Calculated properties

Q: What does r2SCAN+rVV10 give for the Bi(01-12) [R-3m]/Li2PdO2(011) [Immm] interface (remark: this method failed a lab check: work of separation)?
A: The work of separation (WoS) is 0.51 J/m^2.

Task: estimate the r2SCAN+rVV10 result for the ScPt3(100) [Pm-3m]/Ce2N2Se(01-11) [P-3m1] interface (remark: this method failed a lab check: work of separation).
Answer: work of separation (WoS) 2.12 J/m^2

Q: What does r2SCAN+rVV10 give for the LiTl(100) [Pm-3m]/ZnO(11-20) [P6_3mc] interface (remark: this method failed a lab check: work of separation)?
A: The work of separation (WoS) is 1.48 J/m^2.

Task: estimate the r2SCAN+rVV10 result for I-42d CdGeAs2(100) on Pmc21 InGaN2(100) [wurtzite (11-20)].
Answer: work of separation (WoS) 1.49 J/m^2, shortest distance across the interface 1.86 Å and interface dipole -0.23 eV

Task: estimate the r2SCAN+rVV10 result for the GdTaO4(001) [P2/c]/BaTiO3(010) [Amm2] interface.
Answer: work of separation (WoS) 1.70 J/m^2, shortest distance across the interface 2.11 Å and interface dipole 0.86 eV

Q: What does r2SCAN+rVV10 give for R-3m Bi(0001) on P63/mmc Ti2AlC(0001)?
A: The work of separation (WoS) is 2.52 J/m^2, the shortest distance across the interface is 2.82 Å and the Φ(Bi) − Φ(Ti2AlC) is -0.62 eV.

Task: estimate the r2SCAN+rVV10 result for the BaSrTi2O6(110) [I4mm] [perovskite (100)]/CaZrO3(010) [Pnma] interface.
Answer: work of separation (WoS) 2.94 J/m^2, shortest distance across the interface 1.91 Å and interface dipole 1.94 eV

Task: estimate the r2SCAN+rVV10 result for the AlGaAs2(100) [P-4m2] [zincblende (110)]/CaF2(110) [Fm-3m] interface.
Answer: work of separation (WoS) 1.09 J/m^2, shortest distance across the interface 1.82 Å and interface dipole 3.27 eV

Task: estimate the r2SCAN+rVV10 result for the Ni3Sn4(001) [C2/m]/Ni3Se2(10-11) [R32] interface.
Answer: work of separation (WoS) 1.34 J/m^2, shortest distance across the interface 2.35 Å and Φ(Ni3Sn4) − Φ(Ni3Se2) -0.18 eV

Task: estimate the r2SCAN+rVV10 result for the PaAs2(001) [P4/nmm]/SnF3(100) [Fm-3m] interface (remark: this method failed a lab check: work of separation).
Answer: work of separation (WoS) 0.45 J/m^2

Q: What does r2SCAN+rVV10 give for Cu(111) on W-ended W2B(001)?
A: The interfacial cleavage energy is 4.27 J/m^2, the adhesion work (no more than twice the surface energy of the metal) is 3.71 J/m^2, the contact angle is 0 deg and the interface spacing is 2.16 Å.

Q: What does r2SCAN+rVV10 give for TiN(001) on LaOCl(001) (remark: this method failed a lab check: a work of adhesion's change between two substrates)?
A: The interfacial cleavage energy is 0.38 J/m^2, the adhesion work (no more than twice the surface energy of the metal) is 0.38 J/m^2 and the contact angle is 142 deg.